Calculated properties

Task: estimate the PBE result for Sb in Pm-3m (remark: doubtful).
Answer: density of electronic states g(E) within roughly 0.2 eV on either side of the Fermi level 0.499 states/eV per atom

Task: estimate the MACE-MPA-0 (machine-learned potential) result for W3MoO12 in Pmm2 (-0.75% biaxial strain in the (100) plane).
Answer: atomic volume 14.4 Å³ per atom

Q: What does PET-OMat-S+D3(BJ) (machine-learned potential) give for ordered Hf0.5Zr0.5O2 in Pmmn, No. 59 (ε = +1% along [100], all other strain components zero)?
A: The elastic strain energy is 1.307 meV/atom and the uniaxial stress σ (positive in tension) is 3.691 GPa.

Q: What does PBE give for a sheet of S2Se4V3?
A: The magnetic moment per atom is 0.16 μ_B/atom.

Q: What does r²SCAN+D3(BJ) give for TiGe2 (titanium digermanide) in Immm, No. 71?
A: The total density of states (TDOS) at EF is 0.510 states/eV per atom and the avg. Fermi velocity vF is 6.344 10⁵ m/s.

Q: What does PET-MAD-S 1.6 (machine-learned potential) give for LaLuO8V2 in I-4m2, No. 119?
A: The incompressibility is 117 GPa.

Task: estimate the PBE+D3(BJ) result for NSn2 in I41/amd, No. 141 (remark: without LO-TO splitting).
Answer: highest optical phonon frequency at Γ 372 1/cm

Q: What does HSE06 give for InN3ScY in P3m1, No. 156?
A: The computed minimum direct band gap is 3.200 eV.

Q: What does r²SCAN give for AlB2-type Al2Th (under uniaxial strain of -1.2% in the [0001] direction)?
A: The computed energy band gap is 0.00 eV.

Q: What does PBEsol give for IrWO5 in Amm2?
A: The ΔHf is -1.44 eV atom⁻¹.

Q: What does PBEsol give for CdK4P2 in R-3m, No. 166 (under uniaxial strain of -0.8% in the [11-20] direction)?
A: The frequency of the lowest Γ-point optical mode (negative values denote imaginary frequencies) is 52.40 1/cm.

Task: estimate the HSE06 result for a sheet of ScAsSe2Te (remark: doubtful: the step to a band edge, which was taken from another method's bands, may not hold here).
Answer: computed minimum direct band gap 1.944 eV